Computed values

Sr₃O(CO₄) (space group I4/mcm, no. 140) by r2SCAN => density ρ 5.06 g/cm3, energy of cohesion 5.64 eV atom⁻¹
Fe₂Ir₃ (space group R-3m, no. 166) by r2SCAN => density ρ 16.92 g/cm3, energy above the lowest-energy combination of other phases 88 meV/atom, energy of cohesion 6.22 eV atom⁻¹, total DOS at the Fermi energy 0.88 per eV per atom
AgCu₂AsSe₄ (space group I-42m, no. 121) by r2SCAN+rVV10 => calculated band gap 0.0 eV
IrSi₇O₁₆ (space group C2, no. 5) by r2SCAN0 => formation enthalpy -2.7 eV atom⁻¹
ZnIn₂SiAs₄ (space group I-42m, no. 121) by r2SCAN+rVV10 => net magnetic moment μ 0.0 Bohr magnetons per atom
Ag₂CdSiSeS₃ (space group Pmn2₁, no. 31) by r2SCAN+rVV10 => net magnetic moment μ 0.0 Bohr magnetons per atom
Zr₂Cu₂Si₃ (space group P4/nmm, no. 129), (001) slab by r2SCAN => surface energy per unit area 1.6 J/m^2
Sc₄HfN₅ (space group Immm, no. 71), B interstitial defect by r2SCAN => binding energy for single-B insertion -4.81 eV, relaxation volume of one B interstitial 7.8 Å^3, change in total magnetization of the cell upon insertion of one B atom 0.00 μB
CeHfO4 (space group C2/c) by r2SCAN => density ρ 8.29 g/cm3, energy above the lowest-energy combination of other phases 60 meV/atom, energy of cohesion 7.32 eV atom⁻¹
YBO3 (space group Pnma), (001) surface by r2SCAN+rVV10 => surface energy per unit area 1.0 J/m^2
Ho₂CF₂ (space group P-3m1, no. 164) by HSE06 (remark: 4f levels left out) => calculated band gap 1.9 eV
Zr5N6 (space group C2/m) by r2SCAN+rVV10 => K0 224 GPa
NdIr2 (space group Fd-3m), (210) surface by PBEsol => surface energy per unit area 2.2 J/m^2
Ba₇RhTi₂₀O₃₆ (space group P1, no. 1) by r2SCAN+U => density ρ 5.42 g/cm3, energy above the lowest-energy combination of other phases 136 meV/atom
calciotantite (CaTa₄O₁₁), S interstitial defect by r2SCAN, against HSE06's band edges => donor CTL below the CB minimum 2.40 eV, EA − EV 3.44 eV, ionisation energy of the defect's deepest level with respect to the closer band edge 2.40 eV
tristrontium aluminate (Sr₃Al₂O₆) (space group R-3c, no. 167) by r2SCAN => net magnetic moment μ 0.0 Bohr magnetons per atom
Na2HgO2 (space group I4/mmm) by HSE06 => calculated smallest direct band-gap energy Eg,dir 3.15 eV, calculated band gap in the presence of spin-orbit coupling 3.00 eV, density ρ 5.92 g/cm3, energy above the lowest-energy combination of other phases -134 meV/atom
YZrZn₁₇ (space group R3m, no. 160) by r2SCAN => G-modulus 67 GPa, modulus of elasticity in tension 166 GPa
CuBe₄Al (space group F-43m, no. 216) by r2SCAN => calculated band gap 0.0 eV
Hf6Cu7Zn16 (space group Fm-3m), (100) surface by r2SCAN => surface energy per unit area 1.6 J/m^2
cubic perovskite barium zirconate by r2SCAN+rVV10 => net magnetic moment μ 0.0 Bohr magnetons per atom
HfTiRe (space group Imma), (211) surface by r2SCAN => electron work function 3.8 eV
Hf2TiO6 (space group P21/c) by r2SCAN => formation enthalpy -3.6 eV atom⁻¹
orthorhombic SiP (space group Cmc21) by the study of doping limits (r2SCAN+rVV10, against HSE06's band edges) => EC − EF at the n-type doping limit -0.49 eV, p-type doping limit above the VBM -0.30 eV